{"compound": "CCHCHC(CH)CHC(ads) → CCHCHC(C)CHC(ads) + H(ads) on the Ru(0001) surface", "method": "harmonic transition-state theory on rev-vdW-DF2", "remark": "this method missed its lab check on barriers", "log₁₀ of the forward rate constant k_f (s⁻¹) at 200 °C": 10.6, "log₁₀ of the forward rate constant k_f (s⁻¹) at 300 °C": 11.2, "log₁₀ of the forward rate constant k_f (s⁻¹) at 400 °C": 11.6, "log10 of the reverse rate coefficient in s⁻¹ per surface site at 300 °C, for unit coverages of the reacting species": 8.4}
{"compound": "Mo(CH3C(CH2)(CH3)N)((CH3)3CN)* → Mo((CH3)3CN)* + CH3C(CH2)(CH3)N* on the Mo(110) surface", "method": "harmonic transition-state theory on optB88-vdW//rev-vdW-DF2", "remark": "the same calculation in rev-vdW-DF2 missed its lab check on barriers; a ligand is bound by another atom than usual; the saddle has no imaginary mode on a rigid slab; the barrier may be too low, as DFT didn't follow the whole path", "log₁₀ of the forward rate constant k_f (s⁻¹) at 200 °C": 4.1, "log₁₀ of the forward rate constant k_f (s⁻¹) at 300 °C": 5.7, "log₁₀ of the forward rate constant k_f (s⁻¹) at 400 °C": 6.9}